Simulation summary

Crystal & Symmetry & Case & Functional & Remark & Result & expt. \\
\hline
LaInTe2 & R3m & +2% uniaxial strain along [11-20] & PBEsol & doubtful & orientationally averaged electronic relative permittivity ε$_{r}$,∞ 12.18; long-wavelength refractive index n$_{∞}$ averaged over polarisation directions 3.490 & - \\
Fr2TlInBr6 & Fm-3m & - & PBEsol & - & orientationally averaged electronic relative permittivity ε$_{r}$,∞ 4.346; long-wavelength refractive index n$_{∞}$ averaged over polarisation directions 2.085; linear birefringence (e-ray index minus o-ray index) 0.000 & - \\
monoclinic HgSb$_{2}$Se$_{2}$Cl$_{2}$ & C2/m & (001)-plane biaxial strain: +2.4% & PBEsol & doubtful & orientationally averaged electronic relative permittivity ε$_{r}$,∞ 11.11; long-wavelength refractive index n$_{∞}$ averaged over polarisation directions 3.333 & - \\
tetragonal AgNaCdSiS$_{4}$ & I$\bar{4}$ & in the AgCuCdSiS$_{4}$ lattice & r2SCAN & - & orientationally averaged electronic relative permittivity ε$_{r}$,∞ 5.120; long-wavelength refractive index n$_{∞}$ averaged over polarisation directions 2.263; linear birefringence (e-ray index minus o-ray index) -0.083 & - \\
orthorhombic Mg$_{3}$HfZr$_{2}$Ir$_{3}$Al$_{3}$ & Imm2 & - & PBEsol & - & orientationally averaged electronic relative permittivity ε$_{r}$,∞ 19.00; long-wavelength refractive index n$_{∞}$ averaged over polarisation directions 4.359 & - \\
titanite-type CaAlSiO$_{4}$F & - & - & r2SCAN & - & orientationally averaged electronic relative permittivity ε$_{r}$,∞ 2.779; long-wavelength refractive index n$_{∞}$ averaged over polarisation directions 1.667 & - \\
LaK₂RbBr₆ & R3 & -1% biaxial strain parallel to (0001) & r2SCAN+D3(BJ) & - & orientationally averaged electronic relative permittivity ε$_{r}$,∞ 2.554; long-wavelength refractive index n$_{∞}$ averaged over polarisation directions 1.598; linear birefringence (e-ray index minus o-ray index) 0.000 & - \\
hexagonal rubidium germanide (RbGe) & P$\bar{6}$2m & - & r2SCAN & doubtful & orientationally averaged electronic relative permittivity ε$_{r}$,∞ 4.244; long-wavelength refractive index n$_{∞}$ averaged over polarisation directions 2.060 & - \\
Si9Ge3N16 & P1 & - & PBEsol & - & orientationally averaged electronic relative permittivity ε$_{r}$,∞ 4.529; long-wavelength refractive index n$_{∞}$ averaged over polarisation directions 2.128 & - \\
rhombohedral Sc$_{4}$In$_{3}$N$_{7}$ & R$\bar{3}$m & - & PBEsol & doubtful & orientationally averaged electronic relative permittivity ε$_{r}$,∞ 10.48; directionally averaged lattice thermal conductivity κ$_{L}$ at 300 K 9.328 W/(m K); lattice thermal conductivity perpendicular to the c axis at 300 K 10.74 W/(m K); c-axis component of the lattice thermal conductivity tensor at 300 K 6.501 W/(m K); directionally averaged lattice thermal conductivity at 300 K without isotope scattering 9.334 W/(m K); long-wavelength refractive index n$_{∞}$ averaged over polarisation directions 3.237 & - \\
tetragonal LiBa$_{2}$CuO$_{4}$ & P4/mmm & - & PBEsol & doubtful & orientationally averaged electronic relative permittivity ε$_{r}$,∞ 5.663; long-wavelength refractive index n$_{∞}$ averaged over polarisation directions 2.380 & - \\
orthorhombic Mg$_{2}$CdZnTe$_{3}$Se & Pmm2 & - & r2SCAN & - & orientationally averaged electronic relative permittivity ε$_{r}$,∞ 6.037; long-wavelength refractive index n$_{∞}$ averaged over polarisation directions 2.457 & - \\
tetragonal Y$_{2}$VAsO$_{8}$ & I$\bar{4}$m2 & - & PBEsol & - & orientationally averaged electronic relative permittivity ε$_{r}$,∞ 3.970; long-wavelength refractive index n$_{∞}$ averaged over polarisation directions 1.993; linear birefringence (e-ray index minus o-ray index) 0.182 & - \\
tetragonal Ca$_{4}$AsSeSCl & I$\bar{4}$m2 & - & r2SCAN & - & orientationally averaged electronic relative permittivity ε$_{r}$,∞ 5.253; long-wavelength refractive index n$_{∞}$ averaged over polarisation directions 2.292 & - \\
triclinic AuInTe$_{2}$ & P1 & (001)-plane biaxial strain: -1.6% & PBEsol & doubtful & orientationally averaged electronic relative permittivity ε$_{r}$,∞ 16.98; long-wavelength refractive index n$_{∞}$ averaged over polarisation directions 4.121 & AuInTe2 (amorphous): refractive index = 3.8 (film, at 650 nm) \\
cubic CaGeF$_{6}$ & Fm$\bar{3}$m & - & PBEsol & - & orientationally averaged electronic relative permittivity ε$_{r}$,∞ 1.916; long-wavelength refractive index n$_{∞}$ averaged over polarisation directions 1.384; linear birefringence (e-ray index minus o-ray index) 0.000 & - \\
rhombohedral LiTaS$_{3}$ & R3c & - & r2SCAN & doubtful & orientationally averaged electronic relative permittivity ε$_{r}$,∞ 11.70; long-wavelength refractive index n$_{∞}$ averaged over polarisation directions 3.420 & - \\
pyrochlore cadmium pyroantimonate & - & - & PBEsol & doubtful & orientationally averaged electronic relative permittivity ε$_{r}$,∞ 4.884; long-wavelength refractive index n$_{∞}$ averaged over polarisation directions 2.210 & - \\
tetragonal HfTiGe$_{2}$O$_{8}$ & I$\bar{4}$ & - & r2SCAN+D3(BJ)-ATM & - & orientationally averaged electronic relative permittivity ε$_{r}$,∞ 5.166; long-wavelength refractive index n$_{∞}$ averaged over polarisation directions 2.273; linear birefringence (e-ray index minus o-ray index) -0.092 & - \\
triclinic sodium diselenide (NaSe) & P$\bar{1}$ & - & PBEsol & doubtful: two programs disagree under PBEsol & orientationally averaged electronic relative permittivity ε$_{r}$,∞ 8.155; long-wavelength refractive index n$_{∞}$ averaged over polarisation directions 2.856 & - \\
rhombohedral MgLaLuSiO$_{6}$ & R3 & - & PBEsol & - & orientationally averaged electronic relative permittivity ε$_{r}$,∞ 4.411; long-wavelength refractive index n$_{∞}$ averaged over polarisation directions 2.100; linear birefringence (e-ray index minus o-ray index) -0.032 & - \\
cubic KBaBi & F$\bar{4}$3m & - & r2SCAN+D4 & - & orientationally averaged electronic relative permittivity ε$_{r}$,∞ 6.053; long-wavelength refractive index n$_{∞}$ averaged over polarisation directions 2.460; linear birefringence (e-ray index minus o-ray index) 0.000 & - \\
triclinic CdGaAlSTe$_{2}$Se & P1 & - & r2SCAN & - & orientationally averaged electronic relative permittivity ε$_{r}$,∞ 6.629; long-wavelength refractive index n$_{∞}$ averaged over polarisation directions 2.575 & - \\
tetragonal NaCuC$_{2}$ & P4/mmm & +2% biaxial strain parallel to (110), zero out-of-plane strain & r2SCAN & doubtful & orientationally averaged electronic relative permittivity ε$_{r}$,∞ 4.312; long-wavelength refractive index n$_{∞}$ averaged over polarisation directions 2.077 & - \\